Calculated properties

[r²SCAN ΔSCF on r²SCAN+rVV10 geometries] Si0.5Ge0.5(100)-(2×1), with one H on each dimer atom, surface Si atom (bonded to H, Si and Ge, and to O of the adsorbate; level with the adsorbate-free surface's top heavy atom) beside reacted tBuOH (split into C4H9O (on Si) and H (on Ge)), coverage 0.82 per nm² (remark: one random arrangement of the alloy; other products may be lower): Si 2p3/2 BE (vs. E_vac of the adsorbate-free surface, one-point calibration to experiment) = 104.86 eV, Si 2p3/2 BE shift from the substrate signal = 0.90 eV, Si 2p3/2 initial-state shift vs. the substrate line = 0.29 eV, final-state contribution to the Si 2p3/2 core-level shift relative to the substrate peak = 0.61 eV
[DD-RSH-CAM] hafnon (hafnium silicate), manganese atom occupying a silicon lattice site (remark: less sure for a partly filled d or f shell; the carriers may be the host's own; a charge may not be stable; this method missed its lab check): (3+/+) transition level above the valence band = 0.69 eV, (3+/+) transition level below the conduction band = 8.21 eV
[HSE06 on r²SCAN geometries] In-Zn-O in the amorphous phase (In:Zn at. ratio 1:1), O atom (bonded to 1 In and 3 Zn; 3.49 Å from the defect) at an O vacancy holding one H (charge -1; as H on metal; the missing O was bonded to 1 In and 2 Zn; nearest metals Zn at 1.7 Å, In at 1.9 Å, Zn at 2.0 Å, Zn at 3.1 Å and Zn at 3.4 Å) (remark: such values missed their lab check; a learned potential made the glass; it may ionize in a larger cell; metals trap two of the electrons, and in HSE06 such forms are almost never as stable as charge +1): ¹⁷O QCC (C_Q) = 3.33 MHz
[RPBE//rev-vdW-DF2] HCOOH on Cp-precovered Ir(111) (1.9 Cp/nm²), cell cross-section 1.61 nm^2 (remark: the same calculation in rev-vdW-DF2 missed its lab check on clean surfaces; the layer has a lower arrangement that the search missed): ΔE_ads (negative for stable adsorption) = 0.29 eV
[DLPNO-CCSD(T)/CBS//B3LYP-D4 plus ωB97M-V/SMD solvation] transformation of HCl plus Zr(OH)(OSiH3)3 into SiH3(OH) plus ZrCl(OH)(OSiH3)2 under aqueous conditions, non-ionized species at 1 mol·L⁻¹ in pure water, solvent not modeled explicitly (remark: checked against only a few measurements): Gibbs free energy change for the reaction at 25 °C = -20.9 kJ/mol
[r2SCAN meta-GGA] In-Ga-O in the amorphous phase (In:Ga at. ratio 2:1), O atom (bonded to 4 In; 3.65 Å from the defect) at an O vacancy (charge 0; the missing O was bonded to 2 In and 2 Ga; nearest metals Ga at 1.6 Å, In at 2.1 Å, Ga at 2.2 Å, In at 2.4 Å and Ga at 3.4 Å) (remark: such values missed their lab check; a learned potential made the glass; the structure isn't a minimum in HSE06; the sign means little, as η is near 1): ¹⁷O QCC (C_Q) = -2.45 MHz, asymmetry parameter η of the electric field gradient tensor = 0.94
[CCSD(T)//ωB97X-D3(BJ)] gas-phase dissociative electron attachment e⁻ + MoOCl(NEtMe) → MoO(NEtMe)⁻ + Cl (remark: not checked against measurements; some of this molecule's thresholds have a large triples correction; a ground state's spin is unsure): thermochemical threshold Eth(0 K) = 3.57 eV
[r²SCAN ΔSCF] Ga2O3 with an amorphous structure, O atom (neighbours Ga at 1.89 Å (which has 4 O), Ga at 1.92 Å (4 O), Ga at 1.93 Å (5 O); 2.17 Å from the defect) at an O vacancy holding one H (charge +1; as H on metal; the missing O was bonded to 3 Ga; nearest metals Ga at 1.9 Å, Ga at 2.0 Å, Ga at 2.4 Å, Ga at 2.8 Å and Ga at 3.6 Å) (remark: not checked against measurements; a learned potential made the glass; without the cell's charged background, about 0.2 eV higher per unit of positive charge): XPS chemical shift ΔEb of the O 1s level relative to its mean in the defect-free film = 0.33 eV
[GGA-PBEsol] polar orthorhombic (Pca21) HfO2 with uncompensated vacancies on 3.12% of the O sites, (111) film at 0% biaxial strain, Hf32O62 cell, uniform polarization reversal through the tetragonal structure (remark: the same calculation in r2SCAN+rVV10 missed its lab check; real films switch at far lower fields): theoretical intrinsic coercivity from the steepest slope of the polarization-reversal path, forward = 18.8 MV/cm, ideal coercive field from the steepest point of the switching energy profile, backward = 20.0 MV/cm
[optB88-vdW//rev-vdW-DF2] reaction NiCp2* → Ni(cyclo[CCHCHCHCH])(Cp)* + H* on Ni/Si-terminated NiSi(111) precovered with 7.8 Ni per nm², cell cross-section 1.54 nm^2 (remark: the same calculation in rev-vdW-DF2 missed its lab check on clean surfaces' barriers; the barrier may be far too high, as the path may not begin at the reactant's lowest pose): apparent activation energy relative to the gas-phase reactant = -1.94 eV
[LAK on r²SCAN geometries] Ga-Zn-O in the amorphous phase (Ga:Zn at. ratio 1:5), O atom (bonded to 4 Zn; 3.18 Å from the defect) at interstitial H (charge +1; as a hydroxyl; nearest metals Zn at 2.3 Å, Zn at 2.5 Å, Zn at 2.5 Å, Zn at 2.6 Å and Zn at 2.7 Å) (remark: such values missed their lab check; a learned potential made the glass): ¹⁷O QCC (C_Q) = 2.05 MHz
[a mean-field microkinetic model on r²SCAN+rVV10//rev-vdW-DF2 (worse than guessing on published processes)] thermal atomic layer deposition of platinum on Pt(111) from platinum acetylacetonate (Pt(acac)2) and HCOOH, doses: 10 Pa for 2 s then 100 Pa for 10 s, with 5 s purges, acac: acetylacetonate (remark: this model missed its lab check; the model has no sink for the precursor's carbon, so any that stays limits growth; self-limited growth, with solid C favoured): net Pt GPC at 300 °C = 0.72 atoms/nm²